SrHg (100)/Cu$_2$ZnSnS$_4$ (100) interface
functional: r2SCAN+rVV10
shortest distance across: 2.85 Å
interface dipole: -1.47 eV

MnPt (101)/LaGaO$_3$ (110) interface
functional: r2SCAN+rVV10
shortest distance across: 1.89 Å
interface dipole: 0.972 eV

Nb (110)/cubic ZnS (110) interface
functional: r2SCAN+rVV10
shortest distance across: 2.48 Å
interface dipole: 0.502 eV

Im-3m V(100) on Fm-3m MgO(100), fit 2
functional: r2SCAN+rVV10
shortest distance across: 2.17 Å
interface dipole: 2.24 eV

BaO (100)/Si (100) interface, fit 2
functional: r2SCAN+rVV10
shortest distance across: 1.65 Å
interface dipole: -2.73 eV

ScSb (100)/Sb$_2$Se$_3$ (101) interface, fit 2
functional: r2SCAN+rVV10
shortest distance across: 2.67 Å
interface dipole: -0.449 eV

Mg (0001)/CdTe (110) interface
functional: r2SCAN+rVV10
shortest distance across: 2.75 Å
interface dipole: -0.432 eV

Ni$_3$Ge (111)/AuSn (0001) interface
functional: r2SCAN+rVV10
shortest distance across: 2.52 Å

Pt (110)/Bi$_2$S$_3$ (100) interface
functional: r2SCAN+rVV10
shortest distance across: 2.24 Å
interface dipole: 0.993 eV

Fm-3m Al(111) on R-3m Al4C3(0001)
functional: r2SCAN+rVV10
shortest distance across: 2.11 Å
interface dipole: 0.686 eV

NbSe$_2$ (0001)/Cu$_2$O (111) interface
functional: r2SCAN+rVV10
shortest distance across: 2.37 Å
interface dipole: 0.875 eV

Au (100)/PdS (100) interface, fit 2
functional: r2SCAN+rVV10
shortest distance across: 2.53 Å
interface dipole: 0.0133 eV

RuGa$_2$ (111)/trigonal SiO$_2$ (01$\bar{1}$1) interface
functional: r2SCAN+rVV10
shortest distance across: 1.83 Å

Pd$_4$Se (110)/monoclinic Al$_2$O$_3$ (100) interface
functional: r2SCAN+rVV10
shortest distance across: 2.18 Å
interface dipole: 0.718 eV

Sn (110)/ZnAs (001) interface
functional: r2SCAN+rVV10
shortest distance across: 2.61 Å
interface dipole: -0.0207 eV

Al (100)/CsF (100) interface
functional: r2SCAN+rVV10
shortest distance across: 1.76 Å
interface dipole: 2.29 eV